formula  symmetry  system  functional  computed bandgap [eV]  lab value
Hf3ZrS3Se5  P3m1, trigonal  -  vdW-DF-C09  0.20  -
MgZnSn2O6  R3  -  DFT-PBE  1.82  -
WMoSe2Te2  P-6m2, hexagonal  -0.5% isotropic strain within the (0001) plane  DFT (LDA)  0.45  -
PbZrO3  Amm2  -  DFT-PBE  2.71  -
Al5InN6  P31m, trigonal  +3% isotropic strain within the (0001) plane  hybrid DFT (HSE06)  3.71  -
SiGe  Ama2  +1.6% uniaxial strain along [100]  PBE0  1.56  Si0.5Ge0.5 (alloy, amorphous): optical gap = 1.43 eV (film, hydrogenated a-Si,Ge:H, about 50 at.% Ge, magnetron sputtered, Tauc plot)
Zr2SnPtSe8  -  two-dimensional crystal, uniaxially strained by +1.6% along a shortest lattice vector, transverse dimensions unchanged  DFT (LDA)  0.28  -
GeTiO4  Cmmm  -  AM05  1.25  -